Simulation summary

a-InGaZnO4 (cooling rate 270 K/ps), Zn atom (bonded to 3 O; to 4 O without the defect; 2.15 Å from the defect) at an O vacancy with one H 3.6 Å away (charge -1; as H on metal; the missing O was bonded to 2 In and 1 Ga; the metals nearest to the vacant site are Zn at 1.5 Å, In at 1.9 Å, Zn at 2.1 Å, Zn at 2.6 Å and Ga at 3.0 Å)
functional: HSE06 on r2SCAN geometries
remark: such values missed their lab check; a learned potential made the glass; metals trap two of the electrons, and in HSE06 such forms are almost never as stable as charge +1; includes a lasting rearrangement of the glass; the sign means little, as η is near 1
⁶⁷Zn quadrupolar coupling constant C_Q: -47.9 MHz

amorphous In-Ga-Zn oxide (In:Ga:Zn = 2:1:3), Zn atom (bonded to 5 O at 1.88 to 2.32 Å), defect-free, quenched sample 6
functional: HSE06 on r2SCAN geometries
remark: such values missed their lab check; a learned potential made the glass
⁶⁷Zn quadrupolar coupling constant C_Q: -32.5 MHz

a-In-Zn-O (cation ratio In:Zn = 1:3), Zn atom (bonded to 4 O; 3.50 Å from the defect) at an O vacancy with one H 3.5 Å away (charge -1; as H on metal; the missing O was bonded to 1 In and 3 Zn; the metals nearest to the vacant site are Zn at 1.5 Å, Zn at 2.0 Å, Zn at 2.1 Å, In at 2.1 Å and In at 3.5 Å)
functional: HSE06 on r2SCAN geometries
remark: such values missed their lab check; a learned potential made the glass; it may ionize in a larger cell; metals trap two of the electrons, and in HSE06 such forms are almost never as stable as charge +1
⁶⁷Zn quadrupolar coupling constant C_Q: 28.0 MHz

amorphous In-Ga-Zn oxide (In:Ga:Zn = 2:3:1), Zn atom (bonded to 4 O; 2.58 Å from the defect) at an O vacancy with one H 5.5 Å away (charge +1; as H on metal; the missing O was bonded to 1 In and 2 Ga; the metals nearest to the vacant site are Ga at 1.8 Å, Ga at 2.1 Å, In at 2.3 Å, Ga at 2.8 Å and Ga at 3.3 Å)
functional: HSE06 on r2SCAN geometries
remark: such values missed their lab check; a learned potential made the glass; the sign means little, as η is near 1
⁶⁷Zn quadrupolar coupling constant C_Q: 18.9 MHz

a-Ga-Zn-O (cation ratio Ga:Zn = 1:5), Zn atom (bonded to 4 O; 3.34 Å from the defect) at interstitial H (charge +1; as a hydroxyl; nearest metals Zn at 2.5 Å, Zn at 2.6 Å, Zn at 2.6 Å, Zn at 2.7 Å and Zn at 2.7 Å)
functional: HSE06 on r2SCAN geometries
remark: such values missed their lab check; a learned potential made the glass; includes a lasting rearrangement of the glass; the sign means little, as η is near 1
⁶⁷Zn quadrupolar coupling constant C_Q: -18.3 MHz

a-Ga-Zn-O (cation ratio Ga:Zn = 2:1), Zn atom (bonded to 4 O; 2.96 Å from the defect) at interstitial H (charge -1; as H on metal; nearest metals Ga at 1.6 Å, Ga at 2.7 Å, Zn at 2.8 Å, Zn at 3.0 Å and Ga at 3.0 Å)
functional: r2SCAN
remark: such values missed their lab check; a learned potential made the glass; usually not the lowest form at this charge; includes a lasting rearrangement of the glass
⁶⁷Zn quadrupolar coupling constant C_Q: 27.3 MHz
quadrupolar asymmetry: 0.24

a-In-Zn-O (cation ratio In:Zn = 1:2), Zn atom (bonded to 4 O at 1.90 to 2.07 Å), pristine, quenched model 5
functional: HSE06 on r2SCAN geometries
remark: such values missed their lab check; a learned potential made the glass
⁶⁷Zn quadrupolar coupling constant C_Q: 22.9 MHz

amorphous InGaZnO_x (In/Ga/Zn molar ratio 1/1/4), Zn atom (bonded to 4 O; 3.91 Å from the defect) at an O vacancy holding one H (charge -1; as H on metal; the missing O was bonded to 1 In and 2 Zn; nearest metals Zn at 1.6 Å, Zn at 1.8 Å, In at 1.8 Å, Zn at 2.8 Å and In at 2.9 Å)
functional: LAK on r2SCAN geometries
remark: such values missed their lab check; a learned potential made the glass; metals trap two of the electrons, and in HSE06 such forms are almost never as stable as charge +1
⁶⁷Zn quadrupolar coupling constant C_Q: -13.0 MHz